PBEsol ΔSCF on r2SCAN+rVV10 geometries run on a-SiO2 with OH coverage of 4.1 nm⁻², I atom (bonded to Ti; one of 2 alike) of intact adsorbed TiI4, surface concentration Γ = 0.69 nm⁻² (remark: not checked against measurements; one small patch, and a learned potential made the glass; the surface is metastable, as it has a lower form) finished: core-level I 3d5/2 binding-energy shift (relative to I bonded to Ti in gaseous titanium tetraiodide) = -2.02 eV
r2SCAN+rVV10 run on HNMe2 adsorbed on 4H-SiC(0001), with one H on each top Si atom, molecularly adsorbed at 1.02 per nm² (remark: not checked against measurements) finished: adsorption energy (negative if bound) = -0.25 eV
r2SCAN+rVV10//rev-vdW-DF2 run on the reaction CF3CHO* → CF3CO* + H* on Ir(111) (remark: not checked against measurements) finished: reaction energy (each species adsorbed separately) = -0.58 eV
PBE0-D3(BJ)//ωB97X-D3(BJ) run on gas-phase DEA reaction SiH3(OAc) + e⁻ → SiH2(OAc) + H⁻ (remark: not checked against measurements) finished: thermochemical threshold energy at 0 K = 3.18 eV
r2SCAN with HSE06 band edges run on fluorite CaF2, tin dopant on a calcium site finished: zero phonon line (electron capture at charge +2) = 4.97 eV, relaxation energy (electron capture at charge +2) = 2.20 eV, mean phonon energy (electron capture at charge +2) = 58 meV, lower bound on the Huang Rhys factor (electron capture at charge +2) = 37.7, classical barrier to nonradiative capture (electron capture at charge +2) = 0.87 eV, emission width at 300 K (electron capture at charge +2) = 0.94 eV
HSE06 ΔSCF run on SiO2-on-silicon system with (110) substrate orientation, Si atom (bonded to 3 O at 1.60 to 1.65 Å and 1 Si at 2.31 Å; 1.3 Å from the defect's centre; 2.1 Å into the amorphous SiO2 from the interface) at an O vacancy (charge 0; 2.5 Å into the amorphous SiO2 from the interface) in a stack (remark: atoms' shifts narrowly missed their lab check; one small model of the interface; the frozen core made Si's shifts 12% too large in test molecules; includes this model's interface dipole) finished: core-level Si 2p binding-energy shift (relative to the mean line inside the Si without the defect) = 2.54 eV
r2SCAN-D4//ωB97X-D3(BJ) run on electron-impact cracking of CHF2CHF gas to CHF2CF⁺ + H + 2e⁻, parent molecule: 1,2,2-trifluoroethyl radical (remark: not checked against measurements) finished: thermochemical threshold energy at 0 K = 14.02 eV
r2SCAN+rVV10 run on unsupported 6-cation-layer ZrO2 (100) slab cleaved from the antipolar Pbca phase, orientation given for a 10.1 × 5.3 × 5.1 Å bulk cell, 1×2 slab cell, adsorbate-free (remark: this method missed its lab check) finished: change from the bulk in the spacing between cation layers 1 and 2 (counted from the surface, mean of both faces) = -2.1 %, change from the bulk in the spacing between cation layers 2 and 3 (counted from the surface, mean of both faces) = 0.2 %, change from the bulk in the spacing between cation layers 3 and 4 (counted from the surface, mean of both faces) = -0.2 %
rev-vdW-DF2 run on α-WSi2 finished: shortest Si-Si distance = 2.595 Å, shortest Si-W distance = 2.624 Å, shortest W-W distance = 3.226 Å
r2SCAN+rVV10 run on amorphous Si2N2O network, one Ne atom, TS geometry, bottleneck site of one supercell, within a ring formed by 5 Si, 4 N and 1 O atoms, centred 1.61 Å from the closest atom of the undistorted network, shortest contact Ne···O = 2.12 Å (remark: a learned potential made the glass) finished: Bader charge of Ne = -0.08 e, largest displacement of an atom of the glass = 0.50 Å, strain energy of the glass = 0.94 eV
PBEsol run on single Cu adatom on Cu(100) at −1.5% biaxial strain (remark: not checked against measurements) finished: hopping diffusion barrier in the easiest direction = 0.586 eV, barrier for exchange with a surface atom = 1.077 eV
RPBE//rev-vdW-DF2 run on SiBr3CH3(a) → SiBr2CH3(a) + Br(a) step on the C49-TiSi2(021) slab terminated by Si (bulk cell with a < c < b) (remark: the reactant is unbound in this method, so this means little) finished: activation barrier from the adsorbed reactant = 0.85 eV
scalar-relativistic CCSD(T) run on calcium–osmium neutral-atom pair in isolation, most stable electronic state found, E = 0 for the dissociated atoms (remark: not checked against measurements; lacks spin-orbit coupling, which matters here) finished: interaction energy (1 Å apart) = 138.8 eV, interaction energy (1.1 Å apart) = 86.35 eV, interaction energy (1.2 Å apart) = 53.89 eV, interaction energy (1.3 Å apart) = 33.28 eV, interaction energy (1.4 Å apart) = 20.16 eV, interaction energy (1.5 Å apart) = 11.99 eV
detailed balance with unit sticking on rev-vdW-DF2 run on SiCl3F* on Si-terminated IrSi(011) (setting with b < a < c) (remark: this method missed its lab check on binding energies) finished: log10 of the desorption rate constant in s⁻¹ (200 °C) = 12.2, log10 of the desorption rate constant in s⁻¹ (300 °C) = 12.8, log10 of the desorption rate constant in s⁻¹ (400 °C) = 13.1
RPBE on rescaled r2SCAN geometries run on ruthenium silicide RuSi (space group Pm-3m), freestanding 0.73-nm-thick (100)-oriented thin film, 5 atomic layers, Si-terminated on both sides, T = 300 K, transport along [011] (remark: not checked against measurements) finished: ballistic conductance per width = 7.83 G₀/nm, ballistic conductance per cross-sectional area = 0.823 ×10¹⁵ S/m², ratio to the bulk's ballistic conductance per area = 1.87, ratio to the bulk's conductivity (at the same constant relaxation time) = 0.835, share of the ballistic conductance in the majority spin channel = 45 %
transition-state theory on rev-vdW-DF2//r2SCAN+rVV10 run on amorphous Si3N4 with 4.3×10¹⁴ cm⁻² NH2 and 4.3×10¹⁴ cm⁻² NH, reaction [C5H8O2]H* + RuO4 → [C5H8O2]ORuO2(OH)* at a full inhibitor layer of pivalic acid (bound by tBuCOOH + NH2* → C5H9O2* + NH3; 3.4 per nm²), 1.16 nm² slab cell, gas phase at 10 Pa (remark: not checked against measurements; an unconfirmed saddle; its edge-sharing tetrahedra may be unusually reactive; its electronic state is in doubt; one patch of a glass that a learned potential made; the slab has a lower form; with estimated vibrations) finished: log10 of the net rate per site in s⁻¹, ignoring competing reactions (150 °C) = -10.4, log10 of the net rate per site in s⁻¹, ignoring competing reactions (250 °C) = -8.2, log10 of the net rate per site in s⁻¹, ignoring competing reactions (350 °C) = -7.0